{"formula": "tetragonal BaTiO3", "case": "-3% strain applied along the [001] axis", "xc": "GLLB-SC", "m_e* [mₑ]": 0.86, "experimental value": "unstrained BaTiO3 (P4mm): electron mass 6.5 m_e"}
{"formula": "YNbO4", "sg": "P-4m2", "xc": "GGA-PBEsol", "remark": "doubtful", "m_e* [mₑ]": 0.61}
{"formula": "BaCaSn2O6", "sg": "Amm2", "case": "on the lattice of BaCaTi2O6", "xc": "GGA-PBEsol", "m_e* [mₑ]": 0.26}
{"formula": "K3 P1", "sg": "P6_3/mmc, hexagonal", "case": "sheared by +5.4% between the [1-100] and [0001] axes", "xc": "TPSS", "m_e* [mₑ]": 0.12}
{"formula": "C1 Ge1 O4", "sg": "F-43m, cubic", "xc": "r²SCAN", "m_e* [mₑ]": 0.54}
{"formula": "BaSrTi2O6", "sg": "P4mm", "xc": "PBEsol+U", "m_e* [mₑ]": 0.68}
{"formula": "Al2 As4 B1 Ga1", "sg": "P-42m, tetragonal", "case": "under biaxial strain of -1.2% in the (001) plane", "xc": "r2SCAN+rVV10", "m_e* [mₑ]": 0.22}
{"formula": "Ta2O5", "sg": "Pbam", "case": "+3.38% shear strain between [010] and [100]", "xc": "GGA-PBE", "m_e* [mₑ]": 0.72}
{"formula": "Cl6 Ga1 Ti1", "sg": "R3, rhombohedral", "xc": "LDA", "remark": "doubtful: the gap is so narrow that the bands may be inverted", "m_e* [mₑ]": 1.21}
{"formula": "Ba2 O6 Sn1 Zr1", "sg": "P4/mmm, tetragonal", "case": "under biaxial strain of -1.2% in the (001) plane", "xc": "GGA-PBEsol", "m_e* [mₑ]": 0.32}
{"formula": "S2 Se1 Sn4 Te1", "sg": "Pm, monoclinic", "xc": "rev-vdW-DF2", "m_e* [mₑ]": 0.23}
{"formula": "In1 O6 Tl1 V2", "sg": "R-3, rhombohedral", "case": "R-3 ordered phase, 100% dissimilar pairs", "xc": "GGA-PBE", "m_e* [mₑ]": 4.75}
{"formula": "O2 Sn1", "sg": "C2/c, monoclinic", "xc": "GLLB-SC", "m_e* [mₑ]": 0.35, "experimental value": "O2 Sn1 (P42/mnm): electron mass 0.3 m_e (density-of-states)"}
{"formula": "N2 O1 Si2", "sg": "Cmc2_1, orthorhombic", "case": "+2.4% strain applied along the [100] axis", "xc": "GGA-PBE", "m_e* [mₑ]": 0.47}
{"formula": "I1 La1 O1", "sg": "P4/nmm, tetragonal", "xc": "GGA-PBEsol", "m_e* [mₑ]": 0.75}
{"formula": "Li2SbVO6", "sg": "R-3", "xc": "GGA-PBEsol", "m_e* [mₑ]": 1.20}